First-principles data

* LaSi<sub>3</sub>Ta, film, in (11-20) orientation,, thickness ≈ 9 Å, indices referred to the ordered cell, Sn substituted for the outermost Si: rev-vdW-DF2 density of states within about 0.2 eV of the Fermi energy 0.566 states/eV per atom
* La<sub>2</sub>P<sub>3</sub>Pd<sub>4</sub>(100) (I-4m2), 8.3 Å thick film: GGA-PBEsol density of states within about 0.2 eV of the Fermi energy 0.512 states/eV per atom
* Ni<sub>2</sub>Si<sub>2</sub>Y<sub>3</sub>(100) (Immm), 10.0 Å thick film: HSE density of states within about 0.2 eV of the Fermi energy 0.497 states/eV per atom
* BaPPd(11-20) (P6<sub>3</sub>/mmc), 6.2 Å thick film: HSE density of states within about 0.2 eV of the Fermi energy 0.475 states/eV per atom